DFT results

compound & functional & remark & log10 of the rate constant of the forward reaction in s⁻¹ at 200 °C & log10 of the rate constant of the forward reaction in s⁻¹ at 300 °C & log10 of the rate constant of the forward reaction in s⁻¹ at 400 °C & log₁₀(k_−1/s⁻¹), reverse step, per site with θ = 1 for each reacting adsorbate, T = 300 °C \\
\hline
OCHCH$_{2}$CO(ads) → OCCH$_{2}$CO(ads) + H(ads) on the Ir(100) surface & harmonic transition-state theory on r2SCAN+rVV10//rev-vdW-DF2 & the same calculation in rev-vdW-DF2 missed its lab check on barriers & 11.1 & 11.5 & 11.7 & 4.4 \\